According to r²SCAN, orthorhombic La₄O₄(O₂)F₂ [Cmm2] has a calculated E_gap of 2.95 eV.

At the r2SCAN+U level, tetragonal HeCoF₃ [I4₁/amd] shows a maximum local magnetic moment of 3.15 μB, a magnetization of 0.00 T and an E(lowest non-FM order) − E(FM) of -103 meV per magnetic atom.

According to r²SCAN, monoclinic Sr₂Ag(BO₃)₂ [C2/m] has a net magnetization of 0.00 μB/atom.

At the r²SCAN level, hexagonal MoFeP₂ [P6₃/mmc] (spin-restricted) shows a theoretical density of 6.80 g/cm³, an atomization energy per atom of 4.74 eV atom⁻¹ and a N(EF) of 0.59 per eV per atom.

At the r2SCAN+rVV10 level, cubic Na₃Al₃Sb₄ [I-43d] shows a theoretical density of 4.21 g/cm³, an E_hull (compound itself excluded from the hull) of 141 meV per atom and an atomization energy per atom of 2.83 eV atom⁻¹.

According to PBE, cubic Ta₃Sb [Pm-3n] has a bulk modulus of 187 GPa.

According to r²SCAN, tetragonal Hg₂CdF₄ [P4/nmm] has a V/N of 15.8 A^3/atom.

According to r²SCAN, trigonal LiAl(SO₄)₂ [P3] has a net magnetization of 0.00 μB/atom.

At the PBE level, orthorhombic EuRe₄Si₂ [Cmmm] shows a maximum local magnetic moment of 6.54 μB, a magnetization of 0.00 T, an absolute value of the spin polarization at EF of 0.0 % and an E(lowest non-FM order) − E(FM) of -20 meV per magnetic atom.

According to r²SCAN, triclinic K₃Fe₂S₄ [P-1] has a theoretical density of 2.40 g/cm³, an E_hull (compound itself excluded from the hull) of 40 meV per atom and an atomization energy per atom of 3.72 eV atom⁻¹.

At the HSE06 level, monoclinic MgMo₂O₇ [C2] shows a calculated Eg (direct) of 5.75 eV, a theoretical density of 2.04 g/cm³ and an E_hull (compound itself excluded from the hull) of 61 meV per atom.

At the r²SCAN level, zinc-blende InAs shows an E_form of -0.39 eV atom⁻¹. When InAs (F-43m) is measured, the formation enthalpy is -57.7 kJ/mol (ZnS type, 298 K).

According to HSE06, monoclinic Ba₂Ag₅BiTe₆ [C2/m] has a calculated E_gap of 1.24 eV.

At the HSE06 level, trigonal Mg₂ScAlSe₅ [P3m1] shows a calculated E_gap of 2.57 eV.

According to r2SCAN+U+rVV10, monoclinic CoOF [Cm] has a net magnetization of 0.00 μB/atom.

At the PBE+U level, Cu2MnF6 [P21/c] shows a theoretical density of 4.30 g/cm³.

At the r²SCAN level, cobalt pentlandite (Co₉S₈) shows a calculated E_gap of 0.00 eV. Measurements on it find a band gap of 0 eV (metallic, no gap).

At the r²SCAN level, trigonal YbCd₂Sb₂ [P-3m1] shows a modulus of rigidity (G) of 21 GPa and a modulus of elasticity in tension of 55 GPa.

According to r²SCAN, trigonal ScMgB [P-3m1] has a net magnetization of 0.07 μB/atom.

According to HSE06+D3, Os2OCl8 [P-1] has a calculated E_gap of 1.70 eV.

At the PBE level, chalcopyrite BeCN2 [I-42d] shows a modulus of rigidity (G) of 289 GPa and a modulus of elasticity in tension of 664 GPa.

At the PBE level, orthorhombic PrZn₃ [Pnma] (remark: 4f moments left out) shows a net magnetization of 0.00 μB/atom.

According to r²SCAN, monoclinic PbNi₃O₆ [C2/m] has a V/N of 12.3 A^3/atom.

At the r²SCAN level, LaInGaH [P3m1] shows a net magnetization of 0.00 μB/atom.

According to r²SCAN, trigonal CaMn₂N₃ [P3₁12] has a V/N of 10.6 A^3/atom.

At the PBE level, trigonal CsTa₃O₆(SeO₃)₂ [P-3m1] shows a theoretical density of 5.72 g/cm³, an E_hull (compound itself excluded from the hull) of -75 meV per atom and an atomization energy per atom of 5.92 eV atom⁻¹.

According to HSE06, clinopyroxene ZnSiO₃ [C2/c] has a calculated E_gap of 5.55 eV.

At the PBE level, monoclinic CsCrI₃ [C2/c] shows a maximum local magnetic moment of 3.59 μB, a magnetization of 0.00 T and an E(lowest non-FM order) − E(FM) of -17 meV per magnetic atom. When CsCrI3 (β, Pbcn) is measured, the ordered moment is 3.16 μB (for Cr, 1.2 K, neutron diffraction).

According to r²SCAN, Ti2SnB [R3m] has a theoretical density of 6.14 g/cm³, an atomization energy per atom of 5.23 eV atom⁻¹ and a N(EF) of 0.456 per eV per atom.

At the PBEsol level, monoclinic RbAlMo₂O₈ [C2/m] shows an E_form of -2.14 eV atom⁻¹.

At the r2SCAN+rVV10 level, trigonal Tl₂SnTe₂ [P-3m1] shows a net magnetization of 0.00 μB/atom.

According to r2SCAN+U, monoclinic NaMnF₅ [C2/c] has a V/N of 13.4 A^3/atom.